GGA-PBE run on cubic PbLi2Sn (Fm-3m, No. 225) finished: formation enthalpy = -0.30 eV atom⁻¹
LDA run on trigonal InGa2BSb4 (P3m1, No. 156) (remark: doubtful) finished: D(E) averaged from about 0.2 eV below to about 0.2 eV above EF = 0.119 states/eV per atom
SevenNet-l3i5 (machine-learned potential) run on Ta3Nb4VN8 (Cm) finished: formation enthalpy = -1.09 eV atom⁻¹
LDA run on cubic Ba2GaSbS6 (Fm-3m, No. 225) finished: volume per atom = 23.2 Å³/atom
rev-vdW-DF2 run on tetragonal AgCuIn2 (P4mm, No. 99) (remark: doubtful) finished: mean Fermi velocity ⟨vF⟩ = 9.861 10⁵ m/s
GFN1-xTB (tight binding) run on monoclinic HfTiV2N4 (P2/m, No. 10), +1% isotropic strain within the (001) plane (remark: doubtful: it relaxed to a cell whose proportions differ from the given one's by over 8%) finished: strain energy per atom = 1.824 meV atom⁻¹, average in-plane stress (tensile positive) = 3.159 GPa
GGA-PBEsol run on tetragonal RbPb2I5 (I4/mcm, No. 140) finished: hole effective mass (harmonic mean over directions) = 0.905 m0
HSE06@PBE run on monoclinic LiPSe2 (Cc, No. 9), +0.8% isotropic strain within the (100) plane finished: theoretical min. direct gap = 1.600 eV
GGA-PBEsol run on tetragonal Sr2TiPbO6 (P4/mmm, No. 123) finished: elastic tensor component C33 = 283.2 GPa, elastic tensor component C44 = 68.23 GPa
GGA-PBEsol run on rhombohedral CdMnSeTe (R3m, No. 160), +1% uniaxial deformation along [0001] (remark: not the ground state) finished: hole effective mass (harmonic mean over directions) = 0.114 m0, largest local magnetic moment (spin contribution) = 4.243 μ_B, strain energy per atom = 0.413 meV atom⁻¹, stress along the uniaxial loading direction (positive for tension) = 0.499 GPa
LDA run on tetragonal SrTiO3 (I4/mcm), -3% biaxial strain in the (001) plane, other dimensions held finished: softest optical mode frequency at q = 0 (negative if unstable) = 114.8 cm^-1
GGA-PBEsol run on tetragonal Sr3HfSn2O9 (P4/mmm, No. 123), in the unit cell of Sr3HfTi2O9 finished: hole effective mass (harmonic mean over directions) = 1.279 m0
GGA-PBEsol run on monoclinic HfZr2N3 (C2/m, No. 12), C2/m-ordered, unlike-pair fraction 50% finished: formation enthalpy = -1.98 eV atom⁻¹
GGA-PBE run on Ba3Sr3Sn2S2 (P-4m2) finished: volume per atom = 40.1 Å³/atom
rev-vdW-DF2 run on monoclinic HfPtS2Se2 (P2/m, No. 10) finished: incompressibility = 39 GPa
GGA-PBE run on zinc-blende gallium(III) phosphide finished: theoretical min. direct gap = 1.577 eV [lab value: smallest direct gap = 2.9 eV (0 K)]
GGA-PBE run on trigonal MgZnO2 (P3m1, No. 156), +2.4% isotropic strain within the (0001) plane (remark: without LO-TO splitting) finished: highest optical phonon frequency at Γ = 496 cm^-1
MEAM (force field) run on MnCo3 (Cmmm) finished: volume per atom = 11.3 Å³/atom
GGA-PBEsol run on cubic Y3Ni6Si2 (Im-3m, No. 229), -1.2% uniaxial deformation along [111] (remark: doubtful: the average over energy may be far from the value at the Fermi level itself, and can even change the other way) finished: D(E) averaged from about 0.4 eV below to about 0.4 eV above EF = 0.772 states/eV per atom
PBE+D3 run on cubic perovskite rubidium trifluorozincate, -1% isotropic strain within the (110) plane (remark: doubtful) finished: hole effective mass (harmonic mean over directions) = 1.136 m0
GGA-PBEsol run on Fe2Co3Ni3 (P-4m2), +2.25% biaxial strain in the (001) plane finished: volume per atom = 10.7 Å³/atom
r2SCAN+D3(BJ) run on monoclinic H4MgZnO4 (C2/m, No. 12), -0.75% uniaxial deformation along [010] finished: theoretical min. direct gap = 3.933 eV
GGA-PBE run on orthorhombic MnCo7 (Cmm2, No. 35), +1% uniaxial deformation along [100] finished: lattice parameter along the a axis = 5.017 Å, unit-cell edge length b = 8.189 Å, lattice parameter c = 4.318 Å, density = 8.752 g/cm³, average nearest-neighbour interatomic distance = 2.466 Å, shortest Mn nearest-neighbour distance = 2.483 Å
GGA-PBE run on cubic bismuth arsenide (F-43m, No. 216) finished: volume per atom = 37.8 Å³/atom